DFT results

formula; system; functional; remark; initial-state O 1s binding energy relative to the average for oxygen in the defect-free film [eV]; change in the atom's initial-state O 1s binding energy on introducing the defect [eV]
non-crystalline InGaZnO4 formed by cooling at 3 kelvin per picosecond; "O atom (bonded to 1 Ga and 3 Zn; 3.93 Å from the defect) at interstitial H (charge +1; as a hydroxyl; nearest metals Ga at 2.3 Å, Ga at 2.6 Å, In at 2.8 Å, In at 3.1 Å and In at 3.1 Å)"; r2SCAN; "not checked against measurements; a learned potential made the glass; without the cell's charged background, about 0.2 eV higher per unit of positive charge; with the core hole its sign may differ"; 0.27; 0.07